- PrUN2 (space group R-3m): r2SCAN (remark: 4f levels left out) calculated energy gap 0.00 eV